Calculations on interstitial B (Bᵢ) in TaSi₂ [P6₂22, No. 180] with RPBE (remark: not checked against measurements) yield a relative formation energy of B (most stable site = 0) under extreme Ta-rich conditions, at which a native defect forms at no energy cost of 1.30 eV, a relative formation energy of B (most stable site = 0) under extreme Si-rich conditions, at which a native defect forms at no energy cost of 0.00 eV and a defect formation energy relative to the lowest-energy B site, with chemical potentials halfway between their extremes of 0.36 eV.